Relaxed structures from a DFT study of Co on Zn's site in Zn4SeS3 (P-43m)

They can include metastable forms and reference structures, such as a clean host or a free molecule. Learned potentials proposed many of the starting structures, and made any amorphous part.

A periodic cell (CoS18Se6Zn23, charge +1, atomic moments summing to 3.5 μB), relaxed in r2SCAN with forces of up to 0.10 eV/Å left:
48
Lattice="-5.4591 -5.4591 5.4591 -5.4591 5.4591 5.4591 -5.4591 0 -10.9182" pbc="T T T"
Zn -6.87 1.387 -6.851
Se -10.916 0.005 -5.456
Se -5.462 0.006 -5.453
S -8.184 2.739 -5.467
S -8.232 -2.747 -5.407
Co -9.501 -4.058 -4.05
Zn -9.512 1.399 -4.058
Zn -6.849 -1.391 -4.033
S -10.861 -2.757 -2.778
S -8.184 0.003 -2.729
S -2.72 -0.003 -2.715
S -10.926 2.734 -2.729
S -5.46 2.732 -2.726
Zn -6.856 -4.037 -1.406
Zn -9.487 -1.398 -1.395
Zn -4.064 -1.395 -1.389
Zn -12.317 1.386 -1.407
Zn -6.853 1.404 -1.393
Zn -9.54 4.045 -1.378
S -8.185 -2.735 0.003
Se -10.908 0.001 -0.017
Se -5.463 0.001 0.004
S -8.183 2.738 -0.003
Se -16.326 0.012 0.054
Zn -9.513 -4.054 1.413
Zn -12.285 -1.411 1.377
Zn -6.856 -1.401 1.4
Zn -1.428 -1.405 1.424
Zn -9.504 1.399 1.398
Zn -4.076 1.407 1.404
Zn -6.854 4.071 1.396
S -5.451 -2.742 2.725
S -13.689 0.005 2.68
S -8.183 -0.004 2.726
S -2.74 0.002 2.741
S -10.908 2.728 2.725
S -5.465 2.742 2.739
Zn -6.869 -4.037 4.046
Zn -9.512 -1.399 4.054
Zn -4.089 -1.397 4.055
Zn -6.868 1.403 4.053
Se -10.926 0.001 5.435
S -8.189 -2.74 5.462
S -8.179 2.736 5.46
Zn -6.861 -1.4 6.833
Zn -9.519 1.397 6.841
S -8.178 -0.002 8.175
Zn -9.497 -1.405 9.494

A periodic cell (CoS18Se6Zn23, charge +3), relaxed in r2SCAN:
48
Lattice="-5.4591 -5.4591 5.4591 -5.4591 5.4591 5.4591 -5.4591 0 -10.9182" pbc="T T T"
Zn -6.911 -1.429 -9.449
Zn -6.907 1.318 -6.823
S -8.195 2.721 -5.469
Se -10.924 -0.015 -5.437
Se -5.48 -0.025 -5.445
Se -10.802 -5.334 -5.32
S -8.292 -2.85 -5.338
Co -9.496 -4.058 -4.03
Zn -6.854 -1.409 -3.98
Zn -9.522 1.378 -4.047
S -10.808 -2.864 -2.833
S -8.188 -0.003 -2.724
S -2.724 -0.001 -2.689
S -10.939 2.727 -2.718
S -5.49 2.735 -2.716
Zn -6.831 -3.986 -1.374
Zn -14.929 -1.425 -1.428
Zn -9.44 -1.407 -1.384
Zn -4.075 -1.384 -1.374
Zn -12.305 1.326 -1.433
Zn -6.852 1.398 -1.372
Zn -9.573 4.013 -1.354
S -8.213 -2.762 0.022
Se -10.918 -0.032 -0.02
Se -5.48 -0.01 0.023
S -8.188 2.745 -0.008
Zn -9.541 -4.07 1.446
Zn -12.284 -1.457 1.35
Zn -6.877 -1.403 1.413
Zn -9.492 1.383 1.393
Zn -4.114 1.395 1.435
Zn -6.878 4.074 1.415
S -13.759 0.099 2.628
S -5.461 -2.77 2.727
S -8.193 -0.012 2.742
S -10.896 2.715 2.72
S -2.761 -0.029 2.757
S -5.479 2.764 2.771
Zn -6.925 -3.989 4.035
Zn -4.155 -1.408 4.049
Zn -9.538 -1.389 4.055
Zn -6.875 1.393 4.056
Se -10.957 -0.004 5.439
S -8.23 -2.754 5.485
S -8.161 2.753 5.459
Zn -6.898 -1.408 6.796
Zn -9.531 1.404 6.807
S -8.2 -0.016 8.165

A periodic cell (CoS18Se6Zn23, charge +3, atomic moments summing to 1.9 μB), relaxed in r2SCAN:
48
Lattice="-5.4591 -5.4591 5.4591 -5.4591 5.4591 5.4591 -5.4591 0 -10.9182" pbc="T T T"
Zn -6.868 -1.39 -9.469
S -8.202 -0.017 -8.161
Zn -6.905 1.389 -6.823
Se -5.475 -0.019 -5.461
Se -10.846 -5.386 -5.382
S -8.219 -2.832 -5.43
Se -10.919 -0.017 -5.442
S -8.195 2.736 -5.447
Zn -9.51 1.389 -4.054
Co -9.501 -4.01 -4.042
Zn -6.842 -1.419 -4.02
S -10.903 -2.833 -2.783
S -8.183 -0.028 -2.737
S -2.714 0.001 -2.714
S -10.908 2.734 -2.738
S -5.481 2.743 -2.736
Zn -6.831 -4.023 -1.4
Zn -14.935 -1.379 -1.388
Zn -9.493 -1.418 -1.414
Zn -4.051 -1.396 -1.39
Zn -12.287 1.387 -1.443
Zn -6.869 1.405 -1.407
Zn -9.54 4.065 -1.405
S -8.203 -2.751 -0.013
Se -10.902 -0.017 -0.028
Se -5.47 0.001 0.003
S -8.18 2.761 -0.023
Zn -9.524 -4.053 1.433
Zn -12.306 -1.389 1.378
Zn -6.863 -1.42 1.399
Zn -9.474 1.408 1.385
Zn -4.083 1.416 1.421
Zn -6.847 4.07 1.397
S -5.452 -2.756 2.73
S -8.181 -0.011 2.723
S -13.698 0.068 2.656
S -10.894 2.723 2.719
S -5.451 2.767 2.765
Zn -9.516 -1.407 4.05
Zn -4.118 -1.401 4.05
Zn -6.876 -4.028 4.056
Zn -6.858 1.404 4.052
Se -10.916 0.008 5.439
S -8.202 -2.748 5.467
S -8.144 2.758 5.462
Zn -6.899 -1.405 6.823
Zn -9.503 1.427 6.83
S -8.178 -0.005 8.177

A periodic cell (CoS18Se6Zn23, charge +3, atomic moments summing to 3.5 μB), relaxed in r2SCAN with forces of up to 0.10 eV/Å left:
48
Lattice="-5.4591 -5.4591 5.4591 -5.4591 5.4591 5.4591 -5.4591 0 -10.9182" pbc="T T T"
Zn -6.884 -1.401 -9.466
Zn -6.883 1.38 -6.844
Se -10.912 -0.001 -5.453
Se -5.473 -0.012 -5.458
S -8.178 2.733 -5.469
Se -10.837 -5.407 -5.386
S -8.25 -2.789 -5.411
Zn -9.514 1.413 -4.059
Co -9.495 -4.044 -4.044
Zn -6.846 -1.391 -4.015
S -10.851 -2.795 -2.794
S -8.197 -0.007 -2.739
S -2.715 0.005 -2.709
S -10.923 2.733 -2.73
S -5.468 2.733 -2.724
Zn -6.841 -4.034 -1.399
Zn -14.927 -1.401 -1.417
Zn -9.472 -1.39 -1.38
Zn -4.054 -1.404 -1.401
Zn -12.303 1.377 -1.431
Zn -6.861 1.408 -1.398
Zn -9.541 4.044 -1.383
S -8.198 -2.759 -0.001
Se -10.913 -0.01 -0.016
Se -5.464 -0.009 0.008
S -8.177 2.745 -0.005
Zn -9.532 -4.062 1.426
Zn -12.294 -1.415 1.383
Zn -6.871 -1.412 1.399
Zn -9.485 1.401 1.387
Zn -4.09 1.419 1.417
Zn -6.856 4.078 1.399
S -5.45 -2.753 2.725
S -13.708 0.013 2.666
S -8.177 -0.002 2.732
S -2.746 -0.003 2.745
S -10.908 2.716 2.714
S -5.461 2.767 2.753
Zn -6.892 -4.012 4.039
Zn -9.514 -1.403 4.05
Zn -4.106 -1.39 4.035
Zn -6.859 1.41 4.054
Se -10.916 0.001 5.438
S -8.196 -2.744 5.472
S -8.157 2.759 5.458
Zn -6.878 -1.392 6.819
Zn -9.507 1.415 6.824
S -8.176 -0.005 8.17

A periodic cell (CoS18Se6Zn23, charge -1, atomic moments summing to 1.9 μB), relaxed in r2SCAN with forces of up to 0.14 eV/Å left:
48
Lattice="-5.4591 -5.4591 5.4591 -5.4591 5.4591 5.4591 -5.4591 0 -10.9182" pbc="T T T"
Zn -9.483 -1.431 -6.837
Zn -6.872 1.405 -6.85
S -8.167 -2.765 -5.473
Se -10.918 -0.018 -5.457
Se -5.45 -0.004 -5.457
Se -10.858 -5.397 -5.406
S -8.198 2.733 -5.45
Zn -6.869 -1.427 -4.095
Zn -9.514 1.397 -4.06
Zn -12.271 4.099 -4.096
Co -9.507 -3.899 -4.011
Zn -12.317 -1.423 -4.034
S -10.955 -2.74 -2.698
S -8.185 -0.019 -2.732
S -2.725 -0.017 -2.732
S -10.9 2.735 -2.744
S -5.466 2.722 -2.73
Zn -6.889 -4.096 -1.441
Zn -15.01 -1.361 -1.359
Zn -9.545 -1.423 -1.411
Zn -4.054 -1.415 -1.4
Zn -12.309 1.416 -1.415
Zn -6.869 1.391 -1.4
Zn -9.484 4.109 -1.448
S -8.182 -2.736 -0.005
Se -10.912 0 -0.002
Se -5.459 -0.008 -0.001
S -8.191 2.736 -0.007
Zn -9.514 -4.06 1.398
Zn -12.347 -1.362 1.421
Zn -6.855 -1.417 1.4
Zn -9.522 1.402 1.394
Zn -4.053 1.399 1.401
Zn -6.848 4.047 1.396
S -5.459 -2.737 2.734
S -8.189 -0.01 2.727
S -2.734 -0.01 2.725
S -13.685 0.052 2.671
S -10.915 2.727 2.731
S -5.455 2.725 2.737
Zn -6.825 -4.111 4.086
Zn -9.524 -1.415 4.062
Zn -6.854 1.39 4.065
S -8.186 -2.741 5.449
Se -10.92 -0.001 5.45
S -8.176 2.728 5.462
Zn -9.516 1.4 6.861
S -8.195 -0.002 8.184

A periodic cell (CoS18Se6Zn23, charge -3), relaxed in r2SCAN with forces of up to 0.13 eV/Å left:
48
Lattice="-5.4591 -5.4591 5.4591 -5.4591 5.4591 5.4591 -5.4591 0 -10.9182" pbc="T T T"
Zn -6.774 -1.322 -9.531
Zn -9.461 -1.443 -6.825
Zn -6.807 1.385 -6.842
S -8.235 -2.822 -5.487
S -8.182 2.738 -5.484
Se -5.539 -0.088 -5.372
Se -10.897 -0.013 -5.435
Se -10.795 -5.339 -5.337
Zn -4.089 1.335 -4.059
Zn -9.506 1.466 -4.056
Zn -12.308 -1.428 -3.999
Zn -7.12 -1.661 -3.874
Co -9.067 -3.608 -3.601
S -10.977 -2.838 -2.804
S -2.68 0.008 -2.699
S -8.162 0.122 -2.708
S -10.934 2.725 -2.714
Zn -7.311 -3.683 -1.85
Zn -9.291 -1.733 -1.733
Zn -3.993 -1.389 -1.37
Zn -6.84 1.479 -1.384
Zn -9.527 4.111 -1.387
Zn -15.011 -1.323 -1.335
Zn -12.304 1.376 -1.34
Se -10.824 -0.103 -0.096
Se -5.456 0.006 0.012
S -8.177 2.742 0.042
S -8.182 -2.722 0.145
Zn -12.305 -1.342 1.388
Zn -9.538 1.34 1.353
Zn -4.042 1.423 1.414
Zn -6.802 4.117 1.359
Zn -6.846 -1.398 1.467
S -10.88 -2.719 2.733
S -5.444 -2.736 2.745
S -13.726 -0.078 2.654
S -2.744 -0.001 2.727
S -10.776 2.742 2.744
S -5.453 2.757 2.739
S -8.17 0.019 2.774
Zn -6.787 -4.098 4.141
Zn -9.573 -1.346 4.112
Zn -6.829 1.415 4.094
S -8.205 -2.71 5.444
Se -11.017 0.11 5.362
S -8.151 2.74 5.506
Zn -9.563 1.352 6.826
S -8.209 0.008 8.175

A periodic cell (CoS18Se6Zn23, charge -2, atomic moments summing to 1.2 μB), relaxed in r2SCAN with forces of up to 0.11 eV/Å left:
48
Lattice="-5.4591 -5.4591 5.4591 -5.4591 5.4591 5.4591 -5.4591 0 -10.9182" pbc="T T T"
S -8.17 -0.025 -8.183
Zn -6.799 1.415 -6.928
Zn -9.462 -1.44 -6.796
Se -5.408 0.01 -5.487
S -8.174 2.681 -5.508
S -8.215 -2.767 -5.38
Se -10.914 -0.001 -5.45
Se -10.789 -5.344 -5.313
Zn -6.858 -1.391 -4.12
Zn -12.246 4.098 -4.097
Zn -12.314 -1.404 -4.006
Zn -9.51 1.414 -4.049
Co -9.283 -3.982 -3.709
S -10.886 -2.705 -2.756
S -5.423 -2.671 -2.744
S -8.155 0.036 -2.729
S -2.664 -0.016 -2.696
S -10.948 2.693 -2.713
S -5.383 2.684 -2.703
Zn -7.496 -3.601 -2.002
Zn -9.53 -1.394 -1.426
Zn -4.034 -1.399 -1.386
Zn -6.836 1.414 -1.384
Zn -9.493 4.001 -1.413
Zn -15.006 -1.333 -1.32
Zn -12.385 1.421 -1.347
Se -10.917 0.011 0.013
Se -5.439 0.001 0.036
S -8.165 2.704 0.044
S -8.201 -2.666 0.075
Zn -9.45 -4.09 1.421
Zn -12.255 -1.511 1.366
Zn -9.526 1.396 1.441
Zn -4.036 1.409 1.448
Zn -6.774 4.106 1.351
Zn -6.834 -1.405 1.46
S -13.598 -0.237 2.681
S -5.435 -2.737 2.767
S -8.18 0.002 2.774
S -5.442 2.757 2.755
Zn -6.788 -4.099 4.148
Zn -6.842 1.415 4.074
Zn -9.561 -1.355 4.152
Se -11.005 0.111 5.37
S -8.19 -2.727 5.484
S -8.167 2.735 5.478
Zn -9.567 1.354 6.828
S -8.215 0.01 8.195

A periodic cell (CoS18Se6Zn23, atomic moments summing to 2.7 μB), relaxed in r2SCAN with forces of up to 0.16 eV/Å left:
48
Lattice="-5.4591 -5.4591 5.4591 -5.4591 5.4591 5.4591 -5.4591 0 -10.9182" pbc="T T T"
S -8.188 -0.005 -8.184
Zn -6.857 1.403 -6.856
Se -5.459 -0.004 -5.456
S -8.19 2.735 -5.462
Se -10.908 -5.439 -5.448
S -8.198 -2.744 -5.446
Co -9.508 -4.051 -4.054
Zn -6.857 -1.408 -4.056
Zn -9.515 1.399 -4.058
S -10.9 -2.745 -2.744
S -8.185 -0.003 -2.729
S -2.726 -0.003 -2.725
S -10.917 2.734 -2.729
S -5.462 2.731 -2.73
Zn -6.856 -4.056 -1.395
Zn -9.513 -1.409 -1.401
Zn -4.061 -1.399 -1.395
Zn -12.318 1.397 -1.404
Zn -6.861 1.403 -1.399
Zn -9.511 4.072 -1.407
S -8.185 -2.732 0.005
Se -10.912 -0.004 -0.006
Se -5.46 0.004 0
S -8.187 2.737 -0.002
Zn -9.517 -4.059 1.403
Zn -12.318 -1.394 1.398
Zn -6.854 -1.402 1.398
Zn -1.394 -1.394 1.395
Zn -9.514 1.399 1.397
Zn -4.058 1.402 1.403
Zn -6.854 4.062 1.399
S -5.457 -2.735 2.724
S -13.653 0.024 2.714
S -8.186 -0.004 2.727
S -10.911 2.726 2.732
S -5.459 2.733 2.733
Zn -6.858 -4.055 4.058
Zn -9.52 -1.401 4.058
Zn -4.064 -1.407 4.061
Zn -6.862 1.401 4.056
S -8.191 -2.731 5.457
Se -10.915 -0.001 5.456
Se -5.458 0.004 5.455
S -8.184 2.732 5.458
Zn -6.851 -1.407 6.851
Zn -9.513 1.398 6.857
S -8.184 -0.009 8.184
Zn -9.527 -1.389 9.524

A periodic cell (CoS18Se6Zn23, charge +2, atomic moments summing to 1.1 μB), relaxed in r2SCAN:
48
Lattice="-5.4591 -5.4591 5.4591 -5.4591 5.4591 5.4591 -5.4591 0 -10.9182" pbc="T T T"
Zn -6.868 -1.39 -9.464
S -8.209 -0.013 -8.166
Zn -6.902 1.366 -6.824
S -8.186 2.738 -5.45
Se -10.849 -5.378 -5.382
S -8.215 -2.82 -5.428
Se -10.923 -0.009 -5.447
Se -5.471 -0.011 -5.447
Zn -9.51 1.394 -4.059
Co -9.502 -4.009 -4.036
Zn -6.849 -1.42 -4.017
S -10.909 -2.815 -2.774
S -8.185 -0.013 -2.735
S -2.705 0.007 -2.703
S -10.904 2.738 -2.731
S -5.483 2.741 -2.739
Zn -6.832 -3.996 -1.389
Zn -14.937 -1.381 -1.39
Zn -9.498 -1.413 -1.414
Zn -4.057 -1.381 -1.385
Zn -12.29 1.369 -1.445
Zn -6.861 1.409 -1.392
Zn -9.536 4.068 -1.391
S -8.21 -2.739 -0.004
Se -10.907 -0.01 -0.025
Se -5.468 0.002 0.01
S -8.192 2.757 -0.016
Zn -9.524 -4.056 1.433
Zn -12.304 -1.388 1.383
Zn -6.868 -1.406 1.401
Zn -9.483 1.39 1.389
Zn -4.082 1.408 1.426
Zn -6.856 4.073 1.398
S -5.456 -2.74 2.732
S -8.177 -0.005 2.74
S -13.694 0.08 2.668
S -10.889 2.731 2.72
S -5.452 2.772 2.765
Zn -9.531 -1.392 4.049
Zn -6.881 -4.01 4.057
Zn -4.108 -1.402 4.06
Zn -6.869 1.419 4.053
Se -10.927 0.015 5.444
S -8.212 -2.734 5.466
S -8.154 2.768 5.475
Zn -6.896 -1.405 6.822
Zn -9.512 1.421 6.837
S -8.189 -0.003 8.171

A periodic cell (CoS18Se6Zn23, charge +2, atomic moments summing to 2.7 μB), relaxed in r2SCAN with forces of up to 0.10 eV/Å left:
48
Lattice="-5.4591 -5.4591 5.4591 -5.4591 5.4591 5.4591 -5.4591 0 -10.9182" pbc="T T T"
Zn -6.883 -1.396 -9.467
Zn -6.886 1.381 -6.843
Se -10.921 -0.005 -5.454
Se -5.47 0.001 -5.459
S -8.181 2.739 -5.462
Se -10.838 -5.405 -5.389
S -8.248 -2.775 -5.425
Zn -9.512 1.4 -4.063
Co -9.475 -4.052 -4.036
Zn -6.843 -1.403 -4.028
S -10.854 -2.784 -2.792
S -8.193 -0.015 -2.743
S -2.71 0.006 -2.701
S -10.915 2.736 -2.734
S -5.469 2.731 -2.727
Zn -6.83 -4.032 -1.385
Zn -14.933 -1.394 -1.413
Zn -9.486 -1.399 -1.388
Zn -4.066 -1.397 -1.396
Zn -12.304 1.375 -1.437
Zn -6.857 1.4 -1.394
Zn -9.541 4.042 -1.372
S -8.199 -2.755 -0.002
Se -10.915 0 -0.021
Se -5.466 -0.006 0.008
S -8.182 2.737 -0.005
Zn -9.531 -4.066 1.423
Zn -12.284 -1.411 1.379
Zn -6.872 -1.407 1.398
Zn -9.494 1.387 1.385
Zn -4.087 1.407 1.412
Zn -6.86 4.071 1.4
S -5.455 -2.741 2.719
S -13.701 0.008 2.68
S -8.173 0.003 2.734
S -2.744 0.004 2.745
S -10.903 2.714 2.716
S -5.459 2.765 2.752
Zn -6.885 -4.005 4.044
Zn -9.516 -1.395 4.044
Zn -4.1 -1.395 4.043
Zn -6.862 1.413 4.053
Se -10.916 -0.006 5.445
S -8.207 -2.736 5.464
S -8.161 2.763 5.46
Zn -6.876 -1.408 6.823
Zn -9.51 1.413 6.83
S -8.181 -0.004 8.165

A periodic cell (CoS18Se6Zn23, charge +2, atomic moments summing to 4.2 μB), relaxed in r2SCAN:
48
Lattice="-5.4591 -5.4591 5.4591 -5.4591 5.4591 5.4591 -5.4591 0 -10.9182" pbc="T T T"
Zn -6.884 1.373 -6.845
Se -10.908 0 -5.45
Se -5.461 -0.002 -5.46
S -8.183 2.737 -5.467
Se -10.862 -5.407 -5.402
S -8.233 -2.784 -5.398
Co -9.512 -4.052 -4.058
Zn -9.512 1.406 -4.056
Zn -6.845 -1.379 -4.021
S -10.847 -2.793 -2.778
S -8.19 0.005 -2.729
S -2.724 0 -2.718
S -10.926 2.736 -2.733
Zn -6.842 -4.037 -1.401
Zn -14.947 -1.414 -1.426
Zn -9.47 -1.389 -1.378
Zn -4.061 -1.393 -1.393
Zn -12.3 1.367 -1.42
Zn -6.857 1.409 -1.395
Zn -9.539 4.044 -1.387
S -8.187 -2.749 0.003
Se -10.908 -0.006 -0.007
Se -5.467 -0.007 0.009
S -8.177 2.749 -0.008
Zn -9.52 -4.052 1.418
Zn -12.292 -1.415 1.384
Zn -6.868 -1.404 1.403
Zn -1.432 -1.417 1.426
Zn -9.493 1.412 1.397
Zn -4.09 1.409 1.413
Zn -6.852 4.082 1.393
S -5.443 -2.753 2.73
S -10.921 -2.724 2.738
S -13.691 0.037 2.67
S -8.184 -0.004 2.727
S -2.738 -0.007 2.736
S -10.912 2.729 2.716
S -5.469 2.754 2.746
Zn -6.895 -4.022 4.033
Zn -4.096 -1.392 4.045
Zn -9.507 -1.401 4.056
Zn -6.864 1.402 4.051
Se -10.918 -0.003 5.432
S -8.188 -2.748 5.48
S -8.173 2.74 5.45
Zn -6.871 -1.389 6.829
Zn -9.514 1.399 6.827
S -8.183 -0.004 8.178

A periodic cell (CoS18Se6Zn23, charge -2, atomic moments summing to 1.1 μB), relaxed in r2SCAN:
48
Lattice="-5.4591 -5.4591 5.4591 -5.4591 5.4591 5.4591 -5.4591 0 -10.9182" pbc="T T T"
Zn -6.798 -1.335 -9.567
Zn -6.825 1.466 -6.905
Zn -9.455 -1.421 -6.83
Se -10.916 -0.011 -5.453
Se -5.462 -0.006 -5.477
S -8.198 2.737 -5.459
Se -10.815 -5.354 -5.36
S -8.266 -2.791 -5.417
Zn -6.908 -1.438 -4.141
Zn -9.517 1.412 -4.057
Zn -12.289 -1.427 -3.988
Co -9.4 -3.971 -3.945
S -10.872 -2.801 -2.809
S -5.471 -2.729 -2.743
S -8.193 -0.022 -2.734
S -2.716 -0.019 -2.729
S -10.92 2.738 -2.741
S -5.448 2.704 -2.729
Zn -6.911 -4.104 -1.463
Zn -9.591 -1.452 -1.45
Zn -4.061 -1.419 -1.412
Zn -6.872 1.38 -1.41
Zn -12.363 1.469 -1.365
Zn -9.481 4.093 -1.447
Zn -15.015 -1.329 -1.339
S -8.188 -2.734 -0.014
Se -10.935 -0.012 -0.012
Se -5.455 -0.008 -0.001
S -8.184 2.712 0.009
Zn -9.513 -4.082 1.383
Zn -12.365 -1.369 1.442
Zn -6.863 -1.418 1.397
Zn -9.544 1.387 1.385
Zn -4.047 1.409 1.407
Zn -6.848 4.044 1.393
S -5.467 -2.726 2.735
S -13.704 0.035 2.674
S -8.196 -0.006 2.727
S -2.722 0.014 2.713
S -5.454 2.735 2.741
Zn -6.803 -4.116 4.117
Zn -9.522 -1.42 4.067
Zn -6.845 1.387 4.068
Se -10.921 0.007 5.449
S -8.183 -2.73 5.459
S -8.178 2.733 5.45
Zn -9.516 1.412 6.871
S -8.198 0.02 8.194

A periodic cell (CoS36Se12Zn47, charge +1, atomic moments summing to 3.5 μB), relaxed in r2SCAN:
96
Lattice="5.4591 10.9182 5.4591 5.4591 5.4591 -10.9182 -5.4591 10.9182 -5.4591" pbc="T T T"
S -0.002 13.652 -13.65
Zn 1.394 14.977 -12.328
Se 0.007 10.92 -10.921
S 2.722 13.649 -10.926
Se 0.004 16.378 -10.912
S 2.722 19.113 -10.921
Zn 4.059 9.506 -9.535
Zn 1.405 12.313 -9.509
Zn -1.409 14.969 -9.532
Zn 4.05 14.973 -9.53
Zn 1.406 17.779 -9.511
Zn 4.055 20.438 -9.528
S 2.73 5.458 -8.184
S 5.473 8.164 -8.217
S -2.726 10.917 -8.187
S 2.734 10.906 -8.193
S -0.008 13.648 -8.192
S 5.453 13.648 -8.196
S 2.725 16.373 -8.19
S 5.451 19.108 -8.194
S 2.73 21.837 -8.19
Zn 4.063 6.852 -6.857
Zn 1.385 9.511 -6.868
Zn 6.85 9.513 -6.876
Zn -1.401 12.312 -6.854
Zn 4.058 12.311 -6.866
Zn 1.388 14.972 -6.864
Zn 6.845 14.974 -6.866
Zn 4.051 17.773 -6.865
Zn 1.393 20.434 -6.867
Zn 6.852 20.43 -6.87
Zn 4.06 23.233 -6.861
Se -0.003 5.46 -5.452
S -2.732 8.194 -5.46
S 2.726 8.19 -5.467
Se 0.005 10.921 -5.454
Se 5.461 10.919 -5.464
S 2.729 13.649 -5.466
S 8.19 13.659 -5.461
Se -0.005 16.378 -5.457
Se 5.455 16.383 -5.46
S 2.72 19.104 -5.464
S 8.177 19.102 -5.463
Se -5.43 10.954 -5.429
S -2.758 13.625 -5.444
Zn 1.408 6.854 -4.055
Zn -1.408 9.517 -4.064
Zn 4.055 9.513 -4.07
Zn 1.407 12.32 -4.053
Zn 6.867 12.317 -4.057
Zn -1.416 14.972 -4.068
Zn 4.051 14.974 -4.066
Zn 9.52 14.984 -4.061
Zn 1.402 17.776 -4.051
Zn 4.051 20.433 -4.076
Co -4.05 12.328 -4.05
Zn 6.86 17.773 -4.049
S -2.753 10.952 -2.755
S 2.723 5.448 -2.725
S -2.728 5.46 -2.729
S -0.008 8.188 -2.735
S 5.453 8.189 -2.729
S 2.728 10.915 -2.733
S 5.455 13.645 -2.738
S -0.001 13.655 -2.736
S -2.723 16.381 -2.723
S 2.73 16.38 -2.728
S -0.003 19.118 -2.729
S 5.448 19.108 -2.738
Zn 1.383 4.047 -1.4
Zn -1.4 6.854 -1.399
Zn 4.052 6.851 -1.402
Zn 1.388 9.514 -1.409
Zn -1.401 12.329 -1.402
Zn 4.055 12.314 -1.407
Zn 1.393 14.98 -1.403
Zn 6.843 14.973 -1.408
Zn -1.39 17.783 -1.39
Zn 4.058 17.775 -1.397
Zn 1.397 20.442 -1.399
Se 0.003 5.465 0.003
S 2.722 8.188 -0.007
Se 0 10.926 -0.001
Se 5.459 10.923 -0.003
S 2.725 13.648 -0.007
S 8.18 13.649 -0.011
Se 0.008 16.384 0.008
Zn 1.408 6.856 1.408
Zn 4.051 9.515 1.385
Zn 1.407 12.318 1.407
Zn 6.87 12.314 1.401
Zn 4.047 14.97 1.393
Zn 1.41 17.782 1.409
S 2.731 10.915 2.731
S 5.455 13.643 2.719
Zn 4.056 12.316 4.056

A periodic cell (CoS36Se12Zn47, charge -1, atomic moments summing to 1.9 μB), relaxed in r2SCAN:
96
Lattice="5.4591 10.9182 5.4591 5.4591 5.4591 -10.9182 -5.4591 10.9182 -5.4591" pbc="T T T"
Co 1.37 17.912 -14.869
S 0.007 13.659 -13.651
Zn 1.441 15.028 -12.364
Se 0.007 10.924 -10.923
S 2.733 13.653 -10.935
Se 0.004 16.386 -10.934
S 2.726 19.105 -10.935
Zn 4.045 9.517 -9.515
Zn 1.405 12.342 -9.53
Zn -1.396 14.986 -9.539
Zn 4.055 14.974 -9.535
Zn 1.402 17.777 -9.531
Zn 4.047 20.43 -9.54
S 5.395 8.231 -8.159
S -2.719 10.921 -8.189
S 2.711 10.938 -8.197
S 5.456 13.644 -8.199
S 0 13.659 -8.207
S 2.731 16.379 -8.192
S 5.457 19.11 -8.198
S 2.737 21.84 -8.185
Zn 4.047 6.878 -6.864
Zn 1.39 9.528 -6.864
Zn 6.832 9.51 -6.875
Zn 4.054 12.313 -6.866
Zn 1.392 14.976 -6.87
Zn 6.855 14.972 -6.87
Zn 4.064 17.776 -6.864
Zn 1.395 20.437 -6.867
Zn 6.861 20.43 -6.861
Zn 4.076 23.253 -6.867
Zn -1.409 12.352 -6.841
Se 0.007 5.461 -5.453
S -2.724 8.194 -5.459
S 2.706 8.193 -5.451
Se 0.003 10.92 -5.463
S 2.725 13.646 -5.464
S 8.197 13.658 -5.465
Se 0.003 16.377 -5.462
Se 5.458 16.375 -5.46
S 2.731 19.106 -5.463
S 8.187 19.102 -5.468
Se 5.459 10.938 -5.445
Se -5.378 10.989 -5.389
S -2.751 13.592 -5.438
Zn 4.052 9.517 -4.072
Zn 1.389 12.314 -4.059
Zn 6.874 12.331 -4.055
Zn -1.432 14.936 -4.103
Zn 4.051 14.975 -4.067
Zn 9.571 15.025 -4.105
Zn 1.398 17.779 -4.051
Zn 6.872 17.777 -4.058
Zn 4.057 20.447 -4.062
Zn 1.408 6.856 -4.038
Zn -1.416 9.551 -4.035
S -2.754 10.952 -2.789
S 0.005 2.732 -2.719
S 2.738 5.45 -2.728
S -2.725 5.458 -2.727
S 0.002 8.183 -2.733
S 5.457 8.189 -2.735
S 2.73 10.918 -2.73
S -0.007 13.648 -2.733
S 5.453 13.648 -2.728
S -2.727 16.365 -2.735
S 2.735 16.38 -2.726
S 8.192 16.374 -2.735
S 0.004 19.117 -2.727
S 5.458 19.104 -2.737
Zn 1.445 4.025 -1.36
Zn -1.383 6.854 -1.393
Zn 4.058 6.852 -1.404
Zn 1.388 9.512 -1.408
Zn -1.431 12.276 -1.442
Zn 4.055 12.316 -1.395
Zn 1.383 14.973 -1.412
Zn 6.859 14.984 -1.408
Zn -1.409 17.775 -1.419
Zn 4.059 17.786 -1.386
Zn 1.371 20.486 -1.358
Se 0.001 5.446 -0.001
S 2.722 8.184 -0.004
Se 0.005 10.92 0
Se 5.46 10.917 0
S 8.182 13.645 -0.005
S 2.727 13.655 0.001
Se -0.001 16.383 -0.002
Zn 1.399 6.837 1.399
Zn 4.053 9.51 1.394
Zn 1.411 12.31 1.408
Zn 6.861 12.319 1.417
Zn 4.071 14.971 1.41
Zn 1.409 17.788 1.404
S 2.739 10.914 2.735
Zn 4.11 12.272 4.104
